First-principles data

| crystal | system | theory | remark | result |
|---|---|---|---|---|
| CH4_ads → CH3_ads + H_ads on silicon-terminated TiSi2(111) with the C54 structure | - | rev-vdW-DF2 | not checked against measurements | reaction energy E_rxn, non-interacting separate adsorbates 0.15 eV |
| bare (100) face of TiN | reaction Ru(PhEt)(Et-chd) → Ru(PhEt)* + Et-chd* (Ru(PhEt)(Et-chd) = (1-ethyl-1,4-cyclohexadiene)(ethylbenzene)ruthenium) at a full inhibitor layer of bis(dimethylamino)dimethylsilane (bound by SiMe2(NMe2)2 → SiC4H12N* + C2H6N*; 1.1 per nm²), surface cell area 1.78 nm² | rev-vdW-DF2//r²SCAN+rVV10 | not checked against measurements; a spectator ligand has slipped on or left its metal | ΔE_rxn (separated reactants → adsorbed products) -0.28 eV |